CaMnF6 (R-3), +1.5% biaxial strain in the (0001) plane
functional: PBEsol
largest single-site spin moment (m_max): 2.477 μB
strain-induced change in total energy: 0.221 meV per atom
⟨σ∥⟩ (tension positive): 0.165 GPa